Calculations on a neutral Te-site vacancy (VTe) (next to 1 Hf and 5 Te) in HfTe5 (space group #63) (36 atoms per supercell) with r²SCAN+D3(BJ) (remark: doubtful) yield a net magnetic moment of the simulation cell (spin only) of 0.333 μ_B and a highest spin moment of any atom of 0.067 μ_B.

Calculations on the (11-20) surface of MoP (space group P-6m2) (6.4 Å film) with DFT-PBEsol yield a WF of 4.61 eV.

Calculations on a (110) film of SiS2 (about 14 Å thick, with Te for the outermost S) with DFT-HSE06 yield a calculated minimum direct band gap of 2.541 eV.

With r²SCAN+rVV10, we obtain for Cu at the Zn position (CuZn) in schafarzikite-type ZnSb2O4 (sublattice concentration 1/4) a net magnetic moment of the simulation cell (spin only) of 1 μ_B and a highest spin moment of any atom of 0.697 μ_B.

Calculations on a TaBaSbO6(11-20) slab (space group #149) (thickness t = 8.1 Å) with DFT-PBEsol yield an E_vac − E_CBM of 4.89 eV.

Calculations on Ga5Al3N3Sb3As2 (space group P3m1) with PBE+D2 (remark: doubtful: it includes the strain energy of another functional's geometry) yield a ΔE_f of -0.06 eV atom⁻¹.

Calculations on Pd at the Cu position (PdCu) in CuAl (space group #194) (sublattice concentration 1/18) with MACE-MPA-0 (machine-learned potential) yield a ΔE_sub of -1.38 eV.

With PET-OMat-S (machine-learned potential), we obtain for Al4Ni3CoMn4Si4 (space group #215) a mixing energy relative to MnCoAlSi and MnNiAlSi in the F-43m structure of -8.103 meV atom⁻¹.

Calculations on AlB2-type MgB2 with DFT-PBE yield a near-Fermi-level density of states (DOS, window half-width ≈ 0.2 eV) of 0.235 states/eV per atom and a mean Fermi velocity ⟨v_F⟩ of 8.327 10⁵ m/s.

Calculations on an orthorhombic perovskite ZrSrO3(001) slab (space group #62) (thickness t = 11.5 Å) with r²SCAN+rVV10 yield a calculated band gap of 4.28 eV.

With DFT-HSE06, we obtain for a 2D form of MoSTe (remark: doubtful) a VBM depth below vacuum of 6.31 eV.

Calculations on Al8Co2PtNi (space group #89) with DFT-PBE yield a near-Fermi-level density of states (DOS, window half-width ≈ 0.4 eV) of 0.505 states/eV per atom and a mixing energy relative to PtCoAl4 and NiCoAl4 in the I422 structure of -1.527 meV atom⁻¹.